Calculated properties

bixbyite In2O3 in No. 206, (Sn_In–C_O) defect complex, charge 0, C1 symmetry by HSE06 at r2SCAN's lattice → carbon–tin bond distance in the defect center 2.113 Å